DFT results

PBEsol predicts that Pd5PtCu2 (space group I4/mmm) has a formation energy from the elements of -0.07 eV/atom.